DFT results

Within transition-state theory on r²SCAN+rVV10, MoOCl4 adsorbed on α-cristobalite SiO2(101) with 4.9 NH2 per nm² (1.63 nm² cell, gas at 10 Pa) (remark: not checked against measurements; the slab has a lower form; the surface is metastable, as it has a lower form) is found to have a log10 of the equilibrium fractional coverage by the intact molecule at 250 °C, ignoring reactions of -2.3. Within rev-vdW-DF2//r²SCAN+rVV10, the reaction C6H15Si* + H2O → C6H16OSi + H* at a full inhibitor layer of butyl(dimethylamino)dimethylsilane (bound by SiMe2(nBu)(NMe2) + H* → SiC6H15* + C2H7N; 2.5 per nm²) on amorphous HfO2 with 6.7 OH per 100 Å² of surface (A = 1.19 nm² per cell) (remark: r2SCAN+rVV10 missed its lab check on layers' densities and losses; one patch of a glass that a learned potential made; the saddle may be that of another motion) is found to have a transition-state energy relative to the adsorbed state of 1.16 eV and an ETS relative to the separated reactants of 0.24 eV. The reaction O-H* + Hf(NMe2)4 → O-Hf(NMe2)3* + HNMe2 (Hf(NMe2)4 = tetrakis(dimethylamido)hafnium) at a full inhibitor layer of 3-hexyne (bound by hexyne + H* → C6H11*; 2.7 per nm²), less one molecule per cell, on native oxide of molybdenum, modeled as amorphous MoO3 with 4.1 OH per nm² (lateral cell area 1.46 nm², under 10 Pa of gas) was studied in transition-state theory on optB88-vdW//r²SCAN+rVV10 (remark: not checked against measurements; a surface atom is drawn up, over an unknown barrier; from a constrained structure, not a true saddle; one patch of a glass that a learned potential made; with estimated vibrations), where its log10(k/s⁻¹) from the adsorbed state at 250 °C equals 12.7, its log10 of the reverse rate constant in s⁻¹ at 250 °C equals 7.0 and its log10 of the reaction probability per surface collision at 250 °C equals 0.0. The reaction Ru(tmm)(CO)3 → C7H5O3Ru* + H* (by C-H scission; Ru(tmm)(CO)3 = tricarbonyl(trimethylenemethane)ruthenium) at a full inhibitor layer of butanethiol (bound by BuSH → C4H9S* + ½ H2; 6.1 per nm²) on bare W(110) (1.48 nm² cell) was studied in rev-vdW-DF2//r²SCAN+rVV10 (remark: not checked against measurements; a structure isn't fully relaxed; from a constrained structure, not a true saddle), where its ETS relative to the separated reactants equals 4.70 eV, its transition-state energy relative to the adsorbed state equals 4.96 eV and its inhibitor-induced shift in transition-state energy (inhibited minus uninhibited surface, each at its best site) equals 9.70 eV. Within optB88-vdW//r²SCAN+rVV10, the reaction Ru(acac)(CO)2* + H2 → RuH(CO)2* + Hacac on amorphous WO3 with 4.1 OH per nm² (a model of tungsten's native oxide), carrying the product of O-H* + Ru(acac)2(CO)2 → O-Ru(acac)(CO)2* + Hacac (1.46 nm² cell) (remark: not checked against measurements; one patch of a glass that a learned potential made; the precursor's own reaction is doubtful) is found to have an energy of the adsorbed products relative to the separated reactants of 0.19 eV, a reaction energy to the fully separated products, referenced to the separated reactants of 0.84 eV and a by-product desorption energy of 0.65 eV. Within r²SCAN+rVV10, the reaction [C5H8N]* + Ru(EtCp)2 → EtCp* + [C5H8N]Ru(EtCp)* (Ru(EtCp)2 = bis(ethylcyclopentadienyl)ruthenium) at a full inhibitor layer of pentanenitrile (bound by BuCN → C5H8N* + ½ H2; 2.8 per nm²), less one molecule per cell, on clean (100)-oriented TiN surface (A = 1.78 nm² per cell) (remark: not checked against measurements) is found to have an energy of the adsorbed products relative to the separated reactants of 0.01 eV. The reaction Ru(acac)2(CO)2 → Ru(acac)2(CO)* + CO* (Ru(acac)2(CO)2 = bis(acetylacetonato)dicarbonylruthenium) at a full inhibitor layer of acetylacetone (enol) (bound by Hacac → C5H7O2* + ½ H2; 2.5 per nm²) on Ru(0001) (clean surface) (A = 1.57 nm² per cell) was studied in optB88-vdW//r²SCAN+rVV10 (remark: not checked against measurements; a higher saddle may lie on the way; from a constrained structure, not a true saddle), where its ETS relative to the separated reactants equals 0.37 eV, its transition-state energy relative to the adsorbed state equals 1.29 eV and its inhibitor-induced shift in transition-state energy (inhibited minus uninhibited surface, each at its best site) equals 3.24 eV. The reaction O-H* + HfCp(NMe2)3 → O-Hf(NMe2)3* + CpH (HfCp(NMe2)3 = (cyclopentadienyl)tris(dimethylamido)hafnium) on (2×1)-reconstructed Si(100) with each dimer capped by one OH and one H (OH groups all on the same side of the row) (A = 1.18 nm² per cell) was studied in r²SCAN+rVV10, where its H–C separation at the saddle point for the bond that forms equals 1.36 Å, its Hf–O separation at the saddle point for the bond that forms equals 2.22 Å, its O–H separation at the saddle point for the bond that breaks equals 1.29 Å and its lower bound for the imaginary normal-mode frequency of the first-order saddle point equals 1041 1/cm. (1-ethyl-1,4-cyclohexadiene)(ethylbenzene)ruthenium adsorbed on amorphous Si2N2O (1.7 NH2/nm², 3.4 OH/nm², 3.4 NH/nm²) (A = 1.18 nm² per cell) was studied in ωB97M-V//r²SCAN+rVV10 (remark: not checked against measurements; one patch of a glass that a learned potential made; the slab has a lower form), where its molecular ΔE_ads (negative for binding) equals -1.12 eV. The reaction MoO2Cl2 → MoO2Cl* + Cl* at a full inhibitor layer of (dimethylamino)trimethylsilane (bound by SiMe3(NMe2) → SiC3H9* + C2H6N*; 1.1 per nm²) on Mo(110) with a (2×1) overlayer of 0.5 ML O in threefold hollow sites (A = 1.82 nm² per cell) was studied in r²SCAN+rVV10 (remark: not checked against measurements; from a constrained structure, not a true saddle; the inhibitors move aside, over an unknown barrier), where its ETS relative to the separated reactants equals -2.39 eV, its transition-state energy relative to the adsorbed state equals 0.05 eV and its inhibitor-induced shift in transition-state energy (inhibited minus uninhibited surface, each at its best site) equals -0.26 eV. Within transition-state theory on r²SCAN+rVV10, the reaction Ru(dmpd)2 → C14H21Ru* + H* (by C-H scission; Ru(dmpd)2 = bis(2,4-dimethylpentadienyl)ruthenium) at a full inhibitor layer of aniline (bound by aniline → C6H6N* + ½ H2; 5.4 per nm²), less one molecule per cell, on Cu(111) (clean surface) (lateral cell area 1.48 nm², under 10 Pa of gas) (remark: not checked against measurements; with estimated vibrations) is found to have an activation energy of the reaction from the adsorbed state, from the local Arrhenius slope at 250 °C of 3.18 eV, a log10 of the pre-exponential factor for the reaction from the adsorbed state in s⁻¹ at 250 °C of 14.4, a log10(k/s⁻¹) from the adsorbed state at 250 °C of -16.3 and a log10 of the reaction probability per surface collision at 250 °C of -30.7. The reaction Cl* + Hf(NEtMe)4 → NEtMe* + HfCl(NEtMe)3 (Hf(NEtMe)4 = tetrakis(ethylmethylamido)hafnium) on β-Si3N4(0001) with 6.0 Cl and 6.0 NH per nm² (1.50 nm² cell, gas at 10 Pa) was studied in transition-state theory on ωB97M-V//r²SCAN+rVV10 (remark: r2SCAN+rVV10 missed its lab check on sticking probabilities), where its activation energy of the reaction from the adsorbed state, from the local Arrhenius slope at 250 °C equals 2.40 eV, its log10(k/s⁻¹) from the adsorbed state at 250 °C equals -14.8, its log10 of the reverse rate constant in s⁻¹ at 250 °C equals -21.5 and its log10 of the reaction probability per surface collision at 250 °C equals -27.0.